Calculated properties

Ba3In2(PO4)4 (P21/c) by HSE06 → formation energy from the elements -2.62 eV atom⁻¹